Q: What does transition-state theory on optB88-vdW//r2SCAN+rVV10 give for the reaction O-H* + SiPh(OMe)3 → O-SiPh(OMe)2* + MeOH (SiPh(OMe)3 = trimethoxy(phenyl)silane) on a-SiO2 with a surface OH coverage of 4.1 per nm² (supercell area 1.45 nm², p_gas = 10 Pa) (remark: not checked against measurements; one patch of a glass that a learned potential made; the slab has a lower form)?
A: The E_a for desorption of the gaseous product (Arrhenius, 250 °C) is 0.43 eV and the base-10 logarithm of the product desorption rate constant in s⁻¹ at 250 °C is 11.2.

Task: estimate the transition-state theory on ωB97M-V//r2SCAN+rVV10 result for the reaction [C2H3O2]* + Mo(cht)(CO)3 → [C2H3O2]Mo(cht)(CO)2* + CO (Mo(cht)(CO)3 = tricarbonyl(cycloheptatriene)molybdenum) at a full inhibitor layer of acetic acid (bound by AcOH + OH* → C2H3O2* + H2O; 5.4 per nm²) on a-Al2O3 with a surface OH coverage of 7.2 per nm² (supercell area 1.11 nm², p_gas = 10 Pa) (remark: not checked against measurements; one patch of a glass that a learned potential made; the reference layer relaxed to a lower form; the slab has a lower form; with estimated vibrations).
Answer: E_a for desorption of the gaseous product (Arrhenius, 250 °C) 0.23 eV and base-10 logarithm of the product desorption rate constant in s⁻¹ at 250 °C 12.1

Task: estimate the transition-state theory on rev-vdW-DF2//r2SCAN+rVV10 result for the reaction Mo(CO)6 → Mo(CO)5* + CO on O-terminated TiN(111) with 1 ML O on the sites of the next N layer and H on 1/3 of the O atoms (supercell area 0.93 nm², p_gas = 10 Pa) (remark: not checked against measurements).
Answer: E_a for desorption of the gaseous product (Arrhenius, 250 °C) 0.21 eV and base-10 logarithm of the product desorption rate constant in s⁻¹ at 250 °C 12.5

Task: estimate the transition-state theory on ωB97M-V//r2SCAN+rVV10 result for the reaction O-H* + MoOF4 → O-MoOF3* + HF on a-HfO2 with a surface OH coverage of 6.7 per nm² (supercell area 1.19 nm², p_gas = 10 Pa) (remark: not checked against measurements; one patch of a glass that a learned potential made).
Answer: E_a for desorption of the gaseous product (Arrhenius, 250 °C) 0.59 eV and base-10 logarithm of the product desorption rate constant in s⁻¹ at 250 °C 11.2

Q: What does transition-state theory on r2SCAN+rVV10 give for the reaction Mo(CO)6 → Mo(CO)5* + CO on Si0.5Ge0.5(100)-(2×1):H (1 H per dimer atom) (supercell area 1.22 nm², p_gas = 10 Pa) (remark: not checked against measurements; one random arrangement of the alloy)?
A: The E_a for desorption of the gaseous product (Arrhenius, 250 °C) is 0.11 eV, the log10 of the pre-exponential of the product desorption step in s⁻¹ at 250 °C is 13.8 and the base-10 logarithm of the product desorption rate constant in s⁻¹ at 250 °C is 12.7.

Q: What does transition-state theory on rev-vdW-DF2//r2SCAN+rVV10 give for the reaction C6H6N* + NH3 → aniline + NH2* at a full inhibitor layer of aniline (bound by aniline → C6H6N* + ½ H2; 2.0 per nm²) on bare W(110) surface (supercell area 1.48 nm², p_gas = 10 Pa) (remark: r2SCAN+rVV10 missed its lab check on layers' densities and losses; the reference surface relaxed to a lower form)?
A: The E_a for desorption of the gaseous product (Arrhenius, 250 °C) is 1.69 eV and the base-10 logarithm of the product desorption rate constant in s⁻¹ at 250 °C is 3.5.

Q: What does transition-state theory on HSE06-D3(BJ)//r2SCAN+rVV10 give for the reaction N-H* + BCl3 → N-BCl2* + HCl on amorphous Si3N4 with 4.3 NH2 and 4.3 NH per nm² (1.16 nm² cell, gas at 10 Pa) (remark: not checked against measurements; its edge-sharing tetrahedra may be unusually reactive; one patch of a glass that a learned potential made; the adsorbed by-product has given its proton to another atom; the slab has a lower form)?
A: The E_a for desorption of the gaseous product (Arrhenius, 250 °C) is 0.79 eV and the base-10 logarithm of the product desorption rate constant in s⁻¹ at 250 °C is 8.6.

Q: What does transition-state theory on rev-vdW-DF2//r2SCAN+rVV10 give for the reaction O-[C6H11]* + Ru(EtCp)2 → O-Ru(EtCp)* + [C6H11]EtCp (Ru(EtCp)2 = bis(ethylcyclopentadienyl)ruthenium) at a full inhibitor layer of 3-hexyne (bound by hexyne + H* → C6H11*; 2.7 per nm²) on a-TiO2 with a surface OH coverage of 4.1 per nm² (supercell area 1.46 nm², p_gas = 10 Pa) (remark: not checked against measurements; one patch of a glass that a learned potential made; the separated products may be too high; with estimated vibrations)?
A: The E_a for desorption of the gaseous product (Arrhenius, 250 °C) is 0.91 eV and the base-10 logarithm of the product desorption rate constant in s⁻¹ at 250 °C is 8.1.

Q: What does transition-state theory on rev-vdW-DF2//r2SCAN+rVV10 give for the reaction [C2H5O]* + MoCl5 → Cl* + [C2H5O]MoCl4 at a full inhibitor layer of ethanol (bound by EtOH + OH* → C2H5O* + H2O; 4.7 per nm²) on a-Ta2O5 with a surface OH coverage of 4.7 per nm² (supercell area 1.27 nm², p_gas = 10 Pa) (remark: not checked against measurements; in the adsorbed product the ligand only bridges to the surface; one patch of a glass that a learned potential made; the slab has a lower form; with estimated vibrations)?
A: The E_a for desorption of the gaseous product (Arrhenius, 400 °C) is 0.75 eV and the base-10 logarithm of the product desorption rate constant in s⁻¹ at 400 °C is 12.8.

Task: estimate the transition-state theory on rev-vdW-DF2//r2SCAN+rVV10 result for the reaction [C2H2N3]H* + HfCp(NMe2)3 → [C2H2N3]Hf(C5H5)(NMe2)2* + HNMe2 (HfCp(NMe2)3 = (cyclopentadienyl)tris(dimethylamido)hafnium) at a full inhibitor layer of 1,2,4-triazole (bound by triazole → C2H3N3*; 3.8 per nm²), less one molecule per cell, on bare Ru(0001) surface (supercell area 1.57 nm², p_gas = 10 Pa) (remark: not checked against measurements; the separated products may be too high; with estimated vibrations).
Answer: E_a for desorption of the gaseous product (Arrhenius, 250 °C) 1.04 eV and base-10 logarithm of the product desorption rate constant in s⁻¹ at 250 °C 8.9

Task: estimate the transition-state theory on optB88-vdW//r2SCAN+rVV10 result for the reaction O-H* + HfCp(NMe2)3 → O-Hf(C5H5)(NMe2)2* + HNMe2 (HfCp(NMe2)3 = (cyclopentadienyl)tris(dimethylamido)hafnium) on amorphous WO3 with 4.1 OH/nm² (model of the native oxide on W) (supercell area 1.46 nm², p_gas = 10 Pa) (remark: not checked against measurements; an upper limit; one patch of a glass that a learned potential made).
Answer: E_a for desorption of the gaseous product (Arrhenius, 250 °C) 0.77 eV and base-10 logarithm of the product desorption rate constant in s⁻¹ at 250 °C 11.0

Q: What does transition-state theory on ωB97M-V//r2SCAN+rVV10 give for the reaction Ru(dmbd)(CO)3 → Ru(dmbd)(CO)2* + CO (Ru(dmbd)(CO)3 = tricarbonyl(2,3-dimethylbutadiene)ruthenium) on AlN(0001) with 3/4 ML NH2 and 1/4 ML NH3 on the top-layer Al atoms (supercell area 1.00 nm², p_gas = 10 Pa) (remark: not checked against measurements; the polar slab has an unscreened field)?
A: The E_a for desorption of the gaseous product (Arrhenius, 250 °C) is 0.13 eV and the base-10 logarithm of the product desorption rate constant in s⁻¹ at 250 °C is 12.5.

Task: estimate the transition-state theory on r2SCAN+rVV10 result for the reaction [C6H6N]* + Hf(OtBu)4 → OtBu* + [C6H6N]Hf(OtBu)3 (Hf(OtBu)4 = tetrakis(tert-butoxo)hafnium) at a full inhibitor layer of aniline (bound by aniline → C6H6N* + ½ H2; 5.4 per nm²) on bare Cu(111) surface (supercell area 1.48 nm², p_gas = 10 Pa) (remark: not checked against measurements; a surface atom is drawn up, over an unknown barrier; with estimated vibrations).
Answer: E_a for desorption of the gaseous product (Arrhenius, 250 °C) 1.26 eV, log10 of the pre-exponential of the product desorption step in s⁻¹ at 250 °C 19.6 and base-10 logarithm of the product desorption rate constant in s⁻¹ at 250 °C 7.5

Task: estimate the transition-state theory on rev-vdW-DF2//r2SCAN+rVV10 result for the reaction OH* + aniline → NHPh* + H2O on Si(100)-(2×1), with one OH and one H on each dimer, and every OH on the same side of the row (1.18 nm² cell, gas at 10 Pa) (remark: not checked against measurements; with estimated vibrations).
Answer: E_a for desorption of the gaseous product (Arrhenius, 250 °C) 0.56 eV and base-10 logarithm of the product desorption rate constant in s⁻¹ at 250 °C 11.2

Q: What does transition-state theory on optB88-vdW//r2SCAN+rVV10 give for the reaction [C2H5O]* + Hf(NMe2)4 → NMe2* + [C2H5O]Hf(NMe2)3 (Hf(NMe2)4 = tetrakis(dimethylamido)hafnium) at a full inhibitor layer of ethanol (bound by EtOH + OH* → C2H5O* + H2O; 3.4 per nm²) on amorphous MoO3 with 4.1 × 10¹⁴ OH/cm² (model of Mo native oxide) (supercell area 1.46 nm², p_gas = 10 Pa) (remark: not checked against measurements; one patch of a glass that a learned potential made; with estimated vibrations)?
A: The E_a for desorption of the gaseous product (Arrhenius, 250 °C) is 1.49 eV and the base-10 logarithm of the product desorption rate constant in s⁻¹ at 250 °C is 5.2.